DFT results

Calculations on a Zn atom (neighbours O at 1.98, 1.99 and 2.00 Å; H at 1.60 Å; nearest metal Zn at 2.77 Å; 1.6 Å from the defect) at an O vacancy holding two H (charge 0; as two H on metals; the missing O was bonded to 1 Ga and 2 Zn; nearest metals Ga at 1.9 Å, Zn at 1.9 Å, Zn at 2.1 Å, Zn at 3.1 Å and Ga at 3.3 Å) in amorphous 1:1:2 indium-gallium-zinc oxide with r2SCAN ΔSCF (remark: not checked against measurements; a learned potential made the glass) yield a core-level Zn 2p binding-energy shift (relative to its element's mean in the defect-free film) of 0.07 eV.
Calculations on a Zn atom (neighbours O at 1.95, 1.96, 2.05 and 2.18 Å; H at 1.83 Å; nearest metal Zn at 2.76 Å; 1.83 Å from the defect) at an O vacancy with one H 4.6 Å away (charge -1; as H on metal; the missing O was bonded to 3 In and 1 Zn; the metals nearest to the vacant site are In at 1.7 Å, In at 2.3 Å, In at 2.5 Å, In at 2.5 Å and Zn at 3.5 Å) in amorphous indium zinc oxide with an atomic In:Zn ratio of 1:1 with HSE06 ΔSCF on r2SCAN geometries (remark: not checked against measurements; a learned potential made the glass; it may ionize in a larger cell; metals trap two of the electrons, and in HSE06 such forms are almost never as stable as charge +1; without the cell's charged background, about 0.2 eV higher per unit of positive charge) yield a core-level Zn 2p binding-energy shift (relative to its element's mean in the defect-free film) of -0.26 eV.
With LAK ΔSCF on r2SCAN geometries, we obtain for a Zn atom (with a share of the trapped electrons; neighbours O at 1.95, 2.04 and 2.34 Å; nearest metal Ga at 2.41 Å; 2.73 Å from the defect) at interstitial H (charge -1; as a hydroxyl; nearest metals Zn at 2.2 Å, Ga at 2.5 Å, Zn at 2.5 Å, Zn at 2.7 Å and Ga at 3.0 Å) in amorphous gallium zinc oxide with an atomic Ga:Zn ratio of 1:1 (remark: not checked against measurements; a learned potential made the glass; metals trap two of the electrons; without the cell's charged background, about 0.2 eV higher per unit of positive charge) a core-level Zn 2p binding-energy shift (relative to its element's mean in the defect-free film) of -0.29 eV.
With LAK ΔSCF on r2SCAN geometries, we obtain for a Zn atom (neighbours O at 1.87, 1.91, 2.07, 2.15 and 2.46 Å; nearest metal Ga at 2.72 Å; 2.26 Å from the defect) at interstitial H (charge +1; as a hydroxyl; nearest metals Zn at 2.3 Å, Zn at 2.3 Å, Zn at 2.5 Å, Zn at 2.6 Å and Zn at 2.6 Å) in amorphous gallium zinc oxide with an atomic Ga:Zn ratio of 1:5 (remark: not checked against measurements; a learned potential made the glass; without the cell's charged background, about 0.2 eV higher per unit of positive charge) a core-level Zn 2p binding-energy shift (relative to its element's mean in the defect-free film) of 0.11 eV.